First-principles data

According to r2SCAN meta-GGA, IrCoSb2O8 [P-1, no. 2] (+1.5% biaxial strain parallel to (010)) has a density of electronic states g(E) within roughly 0.4 eV on either side of the Fermi level of 0.458 states/eV per atom, a strain energy of 2.352 meV per atom and an average in-plane stress (tensile positive) of 2.433 GPa.
At the r2SCAN meta-GGA level, Zn2Be2STe3 [R3m, no. 160] shows a theoretical direct band gap of 1.215 eV.